{"formula": "BaSr2Au6", "sg": "P6/mmm, No. 191", "case": "(10-10) facet, 7.1 Å film", "xc": "DFT (r2SCAN)", "remark": "doubtful", "vacuum work function [eV]": 3.43}
{"formula": "Mn3CuO4", "sg": "Fmmm, No. 69", "xc": "WC", "remark": "doubtful: it includes the strain energy of another functional's geometry", "formation energy per atom [eV/atom]": -1.29}
{"formula": "BaRuV2O8", "sg": "P-3m1", "case": "Mo substituting for V, 1 in 6", "xc": "DFT (r2SCAN)", "near-Fermi-level density of states (DOS, window half-width ≈ 0.4 eV) [states/eV per atom]": 0.211, "spin polarization around the Fermi energy [%]": -96.43, "net spin magnetisation per cell [μB]": 5, "largest local spin magnetic moment μ_spin [μB]": 1.038}
{"formula": "Ta2NbCN2", "sg": "P3m1", "case": "P substituting for N (next to 6 Ta), 1 in 8", "xc": "optB86b-vdW", "near-Fermi-level density of states (DOS, window half-width ≈ 0.4 eV) [states/eV per atom]": 0.433}
{"formula": "Mg2ZrRh", "sg": "I4/mmm, No. 139", "case": "(100) facet, 6.4 Å film", "xc": "HISS", "near-Fermi-level density of states (DOS, window half-width ≈ 0.2 eV) [states/eV per atom]": 0.788}
{"formula": "Ti2NbSn", "sg": "Ama2, No. 40", "xc": "DFT (PBEsol)", "mean atomic volume [Å³ per atom]": 17.6}
{"formula": "Au4GaSnSb2", "sg": "I4/mmm, No. 139", "case": "(100) facet, 11.2 Å film", "xc": "hybrid DFT (HSE06)", "near-Fermi-level density of states (DOS, window half-width ≈ 0.2 eV) [states/eV per atom]": 0.369}
{"formula": "ordered Hf0.25Zr0.75SeH2", "sg": "R3m, No. 160", "xc": "DFT (r2SCAN)", "remark": "doubtful", "electron effective mass [m_e]": 0.35}
{"formula": "WMo5C3", "sg": "Cm, No. 8", "case": "V_C^{0} (next to 4 Mo and 2 W), 36-atom cell, from the pure elements", "xc": "hybrid DFT (HSE06)", "remark": "doubtful: it includes the strain energy of another functional's geometry", "ΔEf [eV]": 0.50}
{"formula": "MAX-phase V2GaC", "case": "Bi_Ga, 1 in 8", "xc": "optB86b-vdW", "near-Fermi-level density of states (DOS, window half-width ≈ 0.4 eV) [states/eV per atom]": 0.653}
{"formula": "LuAg4", "sg": "I4/m, No. 87", "case": "(101) facet, 10.5 Å film", "xc": "vdW-DF", "remark": "doubtful", "near-Fermi-level density of states (DOS, window half-width ≈ 0.2 eV) [states/eV per atom]": 0.467}
{"formula": "ordered ScAs0.5Sb0.5", "sg": "P4/mmm, No. 123", "case": "Bi_As, 1 in 8", "xc": "DFT (LDA)", "near-Fermi-level density of states (DOS, window half-width ≈ 0.4 eV) [states/eV per atom]": 0.192}
{"formula": "Cd2Zn5S6Te", "sg": "R3m, No. 160", "case": "V_Cd^{0} (site 2 of 2), 42-atom cell", "xc": "hybrid DFT (HSE06)", "theoretical maximum gap around the Fermi energy [eV]": 1.436, "theoretical ε(lowest unoccupied) − ε(highest occupied) [eV]": 0.000}
{"formula": "ordered In0.6Al0.4P", "sg": "C2/m, No. 12", "case": "(010) facet, 5.6 Å film", "xc": "DFT (r2SCAN)", "⟨dNN⟩ [angstrom]": 2.454, "slab thickness d between the centres of the outermost atoms [angstrom]": 4.473, "closest atom–atom distance [angstrom]": 2.221}
{"formula": "MgAlB4", "sg": "P6/mmm", "case": "Sn substituting for Mg, 1 in 4", "xc": "DFT (PBEsol)", "near-Fermi-level density of states (DOS, window half-width ≈ 0.4 eV) [states/eV per atom]": 0.110}
{"formula": "Ca2HfO4", "sg": "Pbam, No. 55", "case": "(100) facet, 14.2 Å film", "xc": "HISS", "theoretical band gap [eV]": 4.19}